Simulation summary

According to transition-state theory on rev-vdW-DF2//r2SCAN+rVV10, the reaction [C2H3O2]* + MoF6 → F* + [C2H3O2]MoF5* at a full inhibitor layer of acetic acid (bound by AcOH + OH* → C2H3O2* + H2O; 5.4 per nm²), less one molecule per cell, on OH-terminated amorphous Al₂O₃ (7.2 OH nm⁻²) (1.11 nm² cell, gas at 10 Pa) (remark: not checked against measurements; from a constrained structure, not a true saddle; one patch of a glass that a learned potential made; the reference layer relaxed to a lower form; the slab has a lower form; with estimated vibrations) has a log k (base 10, k in s⁻¹) for the surface reaction from the adsorbed state at 400 °C of 4.1.